Computed values

When Ta in the Mo Σ17 (530)[001] symmetric tilt GB (bcc) (1 solute atom per 0.87 nm²) is calculated with RPBE (remark: only its sign in r2SCAN was checked against measurements), the ΔW_sep per solute atom (Rice-Wang), solute at the most stable site of either fracture surface, negative for embrittlement is 0.09 eV.

We ran DFT (r2SCAN) on silicon on Al sites in the Al3Sc(111) / Ta-terminated WC-type TaN(0001) coincidence interface (area per solute 0.87 nm², supercell with 1:4 surface cells, rotation angle 0°, in-plane strains in TaN of -1.6% and -1.6%) (remark: this method missed its lab check; an idealized interface, with no sites tried inside the TaN; the host has moments that may be an artifact; the conductor would break within itself first) and found that its Δ(2γ_int) per solute atom in the Rice-Wang model, solute on the TaN fracture surface (negative = embrittling) is 0.34 eV and its ΔW_sep/A, solute on the TaN fracture surface is 0.06 J/m^2.

When Cu substituting on the Si site at the (211) twin interface in C11b-type MoSi2 (1 solute atom per 0.85 nm²) is calculated with DFT (r2SCAN) (remark: not checked against measurements), the ΔW_sep per solute atom (Rice-Wang), solute at the most stable site of either fracture surface, negative for embrittlement is 0.30 eV, the Δ(2γ_int), solute at its most stable site on either fracture surface is 0.06 J/m^2 and the fracture-surface segregation energy, lowest over the sites of both surfaces, relative to substitutional solute in bulk MoSi2 (negative = attractive) is -0.75 eV.

We ran RPBE on interstitial hydrogen at the coincidence-lattice interface between Si-terminated NiSi2(111) and Si-terminated 3C-SiC(111) (area per solute 1.13 nm², supercell with 9:13 surface cells, rotation angle 13.9°, in-plane strains in SiC of 2.9% and 2.9%) (remark: the same calculation in r2SCAN missed its lab check; an idealized interface, with no sites tried inside the SiC; the conductor would break within itself first; includes a transfer of charge that parted faces wouldn't have) and found that its Δ(2γ_int) per solute atom in the Rice-Wang model, solute on the SiC fracture surface (negative = embrittling) is -1.85 eV.

When Cl at the Σ5 (001) twist grain boundary in fcc Ir (one solute atom per 0.74 nm²) is calculated with RPBE (remark: only its sign in r2SCAN was checked against measurements), the ΔW_sep per solute atom (Rice-Wang), solute at the most stable site of either fracture surface, negative for embrittlement is -4.43 eV.

When Cl in place of Ru at the RuAl(110) / TiN(111) (Ti-terminated) coincidence interface (area per solute 1.64 nm², supercell with 13:21 surface cells, rotation angle 11.3°, in-plane strains in TiN of 1.7% and -1.2%) is calculated with DFT (PBEsol) (remark: the same calculation in r2SCAN missed its lab check; an idealized interface, with no sites tried inside the TiN; the conductor would break within itself first), the Δ(2γ_int) per solute atom in the Rice-Wang model, solute on the TiN fracture surface (negative = embrittling) is -4.32 eV.

We ran DFT (PBEsol) on Pd at the Σ13 (320)[001] symmetric tilt grain boundary in fcc Cu (1 solute atom per 0.69 nm²) (remark: only its sign in r2SCAN was checked against measurements) and found that its Rice-Wang embrittlement energy per solute atom, signed negative for embrittlers and positive for cohesion enhancers, solute not redistributed after cleavage is 0.37 eV.

When Al at the Cu/TaN coincidence phase boundary, (111) plane of Cu against the N-terminated (0001) plane of WC-type TaN (area per solute 0.66 nm², supercell with 4:3 surface cells, rotation angle 30°, in-plane strains in TaN of -0.6% and -0.6%) is calculated with RPBE (remark: the same calculation in r2SCAN missed its lab check; an idealized interface, with no sites tried inside the TaN; the fracture surfaces are metastable), the free-surface minus interface segregation energy per solute atom (Rice-Wang, negative = embrittling), with the solute on the Cu fracture surface is 0.56 eV.

We ran DFT (r2SCAN) on Si at the coincidence interface of Mo(110) with Ti(0001) (one solute atom per 1.05 nm², matched at 15:14 surface cells, rotated by 0.4°, Ti strained by 1.4% and -0.6%) (remark: this method missed its lab check; an idealized interface, with no sites tried inside the Ti; the partner has distorted; the host has moments that may be an artifact) and found that its free-surface minus interface segregation energy per solute atom (Rice-Wang, negative = embrittling), with the solute on the Ti fracture surface is 1.51 eV and its change in work of separation per area for cleavage that leaves the solute on titanium is 0.23 J/m^2.

We ran RPBE on Ti at the coincidence interface of Ru(0001) with Ti(0001) (one solute per 1.01 nm² of interface, lattice-matched at 16:13 surface cells with a 13.9° twist, mismatch strain of 2.2% and 2.2% taken up by Ti) (remark: the same calculation in r2SCAN missed its lab check; an idealized interface, with no sites tried inside the Ti; the conductor would break within itself first) and found that its free-surface minus interface segregation energy per solute atom (Rice-Wang, negative = embrittling), with the solute on the Ru fracture surface is -0.33 eV.

When Cl substituting for Co at the coincidence interface of Si-terminated CoSi2(111) with Ta-terminated WC-type TaN(0001) (one solute atom per 0.86 nm², matched at 7:12 surface cells, rotated by 10.9°, TaN strained by -2.2% and -2.2%) is calculated with RPBE (remark: the same calculation in r2SCAN missed its lab check; an idealized interface, with no sites tried inside the TaN; the conductor would break within itself first), the Δ(2γ_int) per solute atom in the Rice-Wang model, solute on the CoSi2 fracture surface (negative = embrittling) is -3.25 eV.

We ran DFT (r2SCAN) on the Σ5 (310)[001] symmetric tilt coincidence-site-lattice boundary in CsCl-type IrAl with S occupying the Al site (1 solute atom per 0.85 nm²) (remark: not checked against measurements) and found that its ΔW_sep per solute atom (Rice-Wang), solute at the most stable site of either fracture surface, negative for embrittlement is -1.62 eV, its Δ(2γ_int), solute at its most stable site on either fracture surface is -0.31 J/m^2 and its fracture-surface segregation energy, lowest over the sites of both surfaces, relative to substitutional solute in bulk IrAl (negative = attractive) is -4.45 eV.

When interstitial B at the coincidence interface of B20 CoSi(001) with O-terminated α-quartz SiO2(0001) (area per solute 1.54 nm², supercell with 8:7 surface cells, rotation angle 0°, in-plane strains in SiO2 of 2.9% and 1.8%) is calculated with DFT (PBEsol) (remark: the same calculation in r2SCAN missed its lab check; an idealized interface, with no sites tried inside the SiO2; the partner has distorted; the host has moments that may be an artifact; the interface was relaxed in a higher electronic state; the conductor would break within itself first; the fracture surfaces are metastable; the bare oxygen-rich face may have a lower form), the Δ(2γ_int) per solute atom in the Rice-Wang model, solute on the CoSi fracture surface (negative = embrittling) is 0.72 eV.

When the interfacial O interstitial in the coincidence cell of tetragonal WSi2(110) on Ta-terminated WC-type TaN(0001) (area per solute 0.71 nm², supercell with 4:9 surface cells, rotation angle 0.2°, in-plane strains in TaN of 3.1% and 2.3%) is calculated with DFT (r2SCAN) (remark: this method missed its lab check; an idealized interface, with no sites tried inside the TaN; the host has moments that may be an artifact; the conductor would break within itself first), the Δ(2γ_int) per solute atom in the Rice-Wang model, solute on the TaN fracture surface (negative = embrittling) is -2.76 eV and the ΔW_sep/A, solute on the TaN fracture surface is -0.62 J/m^2.

We ran RPBE on Cu at the (10-11)[1-210] symmetric tilt grain boundary in hcp Ru (one solute atom per 0.66 nm²) (remark: only its sign in r2SCAN was checked against measurements) and found that its ΔW_sep per solute atom (Rice-Wang), solute at the most stable site of either fracture surface, negative for embrittlement is -0.64 eV.

We ran DFT (r2SCAN) on Mg replacing Cu at the (101)[010] STGB in θ-CuAl2 (1 solute atom per 0.92 nm²) (remark: not checked against measurements; a lower structure of the clean boundary exists) and found that its ΔW_sep per solute atom (Rice-Wang), solute at the most stable site of either fracture surface, negative for embrittlement is -1.23 eV, its Δ(2γ_int), solute at its most stable site on either fracture surface is -0.21 J/m^2 and its fracture-surface segregation energy, lowest over the sites of both surfaces, relative to substitutional solute in bulk CuAl2 (negative = attractive) is -1.58 eV.

When V at the Cu/β-Si3N4 coincidence phase boundary, (111) plane of Cu against (0001) plane of β-Si3N4 (area per solute 0.50 nm², supercell with 9:1 surface cells, rotation angle 0°, in-plane strains in Si3N4 of -0.3% and -0.3%) is calculated with DFT (PBEsol) (remark: the same calculation in r2SCAN missed its lab check; an idealized interface, with no sites tried inside the Si3N4; the fracture surfaces are metastable; the conductor would break within itself first; includes a transfer of charge that parted faces wouldn't have), the Δ(2γ_int) per solute atom in the Rice-Wang model, solute on the Si3N4 fracture surface (negative = embrittling) is -0.72 eV.

When interstitial O at the coincidence interface of tetragonal MoSi2(110) with Si-terminated 3C-SiC(111) (one solute atom per 0.71 nm², matched at 4:9 surface cells, rotated by 0.1°, SiC strained by -2% and -2.3%) is calculated with DFT (PBEsol) (remark: the same calculation in r2SCAN missed its lab check; an idealized interface, with no sites tried inside the SiC; includes a transfer of charge that parted faces wouldn't have), the Δ(2γ_int) per solute atom in the Rice-Wang model, solute on the SiC fracture surface (negative = embrittling) is -1.20 eV.

When Re at the Mo/TaN coincidence phase boundary, (110) plane of Mo against the Ta-terminated (0001) plane of WC-type TaN (area per solute 1.05 nm², supercell with 15:14 surface cells, rotation angle 0.4°, in-plane strains in TaN of 1.4% and -0.7%) is calculated with RPBE (remark: the same calculation in r2SCAN missed its lab check; an idealized interface, with no sites tried inside the TaN), the free-surface minus interface segregation energy per solute atom (Rice-Wang, negative = embrittling), with the solute on the Mo fracture surface is 0.24 eV.

We ran DFT (r2SCAN) on the Σ5 (310)[001] symmetric tilt coincidence-site-lattice boundary in CsCl-type NiAl with Mn occupying the Ni site (1 solute atom per 0.78 nm²) (remark: not checked against measurements; the host has moments that may be an artifact) and found that its ΔW_sep per solute atom (Rice-Wang), solute at the most stable site of either fracture surface, negative for embrittlement is -0.69 eV, its Δ(2γ_int), solute at its most stable site on either fracture surface is -0.14 J/m^2 and its fracture-surface segregation energy, lowest over the sites of both surfaces, relative to substitutional solute in bulk NiAl (negative = attractive) is -1.39 eV.

When N at the coincidence interface of Mo(110) with β-Si3N4(0001) (one solute atom per 1.05 nm², matched at 15:2 surface cells, rotated by 19.5°, Si3N4 strained by 3.6% and 1.5%) is calculated with DFT (PBEsol) (remark: the same calculation in r2SCAN missed its lab check; an idealized interface, with no sites tried inside the Si3N4; the fracture surfaces are metastable; includes a transfer of charge that parted faces wouldn't have), the Δ(2γ_int) per solute atom in the Rice-Wang model, solute on the Si3N4 fracture surface (negative = embrittling) is 2.27 eV.

We ran RPBE on interfacial H in the Mo(110)/Ti-TiN(111) coincidence interface (Ti-terminated TiN) (area per solute 0.98 nm², supercell with 14:13 surface cells, rotation angle 0.8°, in-plane strains in TiN of 0.2% and -2.7%) (remark: the same calculation in r2SCAN missed its lab check; an idealized interface, with no sites tried inside the TiN) and found that its Δ(2γ_int) per solute atom in the Rice-Wang model, solute on the TiN fracture surface (negative = embrittling) is -0.90 eV.

When silicon at the Σ5 (310)[001] symmetric tilt grain boundary in fcc rhodium (1 solute atom per 0.91 nm²) is calculated with DFT (PBEsol) (remark: only its sign in r2SCAN was checked against measurements), the ΔW_sep per solute atom (Rice-Wang), solute at the most stable site of either fracture surface, negative for embrittlement is -0.45 eV.

When interstitial H at the coincidence interface of Al3Sc(111) with two sheets of graphene (area per solute 0.87 nm², commensurate at 3:16 surface cells, twist angle of 30°, in-plane strains of 1.8% and 1.8% in the graphene) is calculated with r2SCAN+rVV10 (remark: the same calculation in r2SCAN missed its lab check; an idealized interface, with no sites tried inside the graphene), the Δ(2γ_int) per solute atom in the Rice-Wang model, solute on the Al3Sc fracture surface (negative = embrittling) is 0.02 eV and the ΔW_sep/A, solute on the Al3Sc fracture surface is 0.00 J/m^2.